N-decorated O vacancy near the interface of amorphous La2O3 on amorphous SiO2, 1.8 angstroms inside the La2O3 (amorphous) from interface 1
functional: HISS
remark: one site in one model; the passivant doesn't stay bonded at the defect; the defect moves or rebonds away from this site; includes a wider rearrangement of the stack; an unsure charge correction; its depth differs with its charge; the same calculation in HSE06 missed its lab check
transition level above valence band of amorphous La2O3 (+5/+4): 2.50 eV